Simulation summary

At the r2SCAN ΔSCF on r2SCAN+rVV10 geometries level, a surface Mo atom (bonded to 10 Mo, and to C and Ga of the adsorbate; 0.1 Å above the adsorbate-free surface's top heavy atom; one of 3 alike) beside intact adsorbed GaMe3 on pristine Mo(110) (coverage 0.89 × 10¹⁴ cm⁻²) (remark: its lab check passed, but had no case like this; at best metastable, as a reacted form is lower) shows a Mo 3d5/2 core-level binding energy relative to E_F (calibrated against one experimental peak) of 227.77 eV, a binding energy offset of the molybdenum 3d5/2 photoemission peak from the substrate's own peak of -0.12 eV, an initial-state contribution to the Mo 3d5/2 core-level shift relative to the substrate peak of 0.02 eV and a final-state contribution to the Mo 3d5/2 core-level shift relative to the substrate peak of -0.14 eV. At the ωB97M-V//r2SCAN+rVV10 level, the reaction O-H* + O-HfCl3* → (O)2HfCl2* + HCl (later ligand exchange; following O-H* + HfCl4 → O-HfCl3* + HCl; the grafted Hf is bonded to two O and one OH of the surface; one surface proton has also moved) on hydroxylated monoclinic HfO2(001), with 7.6 bridging OH per nm² (1.06 nm² cell) (remark: r2SCAN+rVV10 missed its lab check on barriers; may be largely strain; the saddle may be that of another motion) shows an E_act of 1.57 eV, an E_b,rev from an intermediate state of 0.75 eV and an effective energy barrier including the desorption step (largest climb from any state to any later state) of 1.99 eV. According to rev-vdW-DF2//r2SCAN+rVV10, F2 adsorbed on silicon (100)-(2×1) terminated with one Cl per dimer atom (molecular adsorption, coverage 0.85 nm⁻²) (remark: not checked against measurements; at best metastable, as a reacted form is lower in r2SCAN+rVV10) has an adsorption energy (negative if bound) of -0.12 eV. According to PW6B95-D3(BJ)//ωB97X-D3(BJ), the metathesis reaction HfCl4 + AlI3 → HfCl3I + AlClI2 in the gas phase (remark: not checked against measurements) has an enthalpy of reaction at 298 K of 6.3 kJ/mol. According to ωB97M-V//ωB97X-D3(BJ), the reaction TaOF2⁺(g) → TaOF⁺(g) + F(g) (remark: not checked against measurements) has an energy of dissociation at 0 K of 5.87 eV. According to ωB97M-V//ωB97X-D3(BJ), gaseous CFCCF (remark: not checked against measurements; a ground state's spin is unsure) has an AIE of 8.98 eV. At the scalar-relativistic CCSD(T) level, an isolated pair of neutral Nb and Tc atoms (lowest electronic state found, relative to the separate atoms) (remark: not checked against measurements) shows an interaction energy ΔE_int at 1 Å of 176.8 eV. At the rev-vdW-DF2//r2SCAN+rVV10 level, the reaction O-GaMe2* + NH2 → O-GaMe(CH2)* + NH3 (hydrogen abstraction by a radical; following O-H* + GaMe3 → O-GaMe2* + CH4; the grafted Ga is bonded to one O and one OH of the surface) on SiO2(101) (α-cristobalite, 4.9 single silanols/nm²) (1.63 nm² supercell) (remark: not checked against measurements; no other adsorption site was searched) shows an energy of adsorption of the unreacted species (exothermic taken as negative) of -0.52 eV.